{"compound": "(001)Si/SiO₂ structure (model no. 2)", "system": "Si atom (bonded to 1 H at 1.53 Å, 1 O at 1.75 Å and 3 Si at 2.34 to 2.53 Å; bonded to the added H; 2.3 Å into the Si from the interface) at a regular Si-Si bond with added H (charge -1; 1.6 Å into the Si from the interface) in a stack", "method": "r²SCAN ΔSCF on HSE06 geometries", "remark": "atoms' shifts narrowly missed their lab check; one small model of the interface; the frozen core made Si's shifts 12% too large in test molecules", "ΔBE(Si 2p) vs. the interior mean of defect-free Si [eV]": 0.07}